Calculated properties

formula	space group	system	method	remark	result
Bi2Te2Se	R-3m	neutral antisite Se on the Bi sublattice, 35-atom host supercell	HSE	doubtful	M_tot per cell 1 μ_B
ordered Hf0.5Ti0.5Si(010) slab	P2_1/m	7.4 Å slab	optB88-vdW	doubtful: it includes the strain energy of another functional's geometry	γ_surf 1.98 J m-2